Task: estimate the HSE06 on r²SCAN geometries result for an O atom (neighbours Ga at 1.83 Å (which has 4 O), Ga at 1.85 Å (4 O), Ga at 2.10 Å (5 O); 3.38 Å from the defect) at an O vacancy holding one H (charge +1; as H on metal; the missing O was bonded to 3 Ga; nearest metals Ga at 1.8 Å, Ga at 1.9 Å, Ga at 2.4 Å, Ga at 3.3 Å and Ga at 3.6 Å) in amorphous Ga2O3 (a-Ga2O3) (remark: such values missed their lab check; a learned potential made the glass).
Answer: ¹⁷O quadrupole coupling constant (C_Q) 5.05 MHz and ηQ 0.46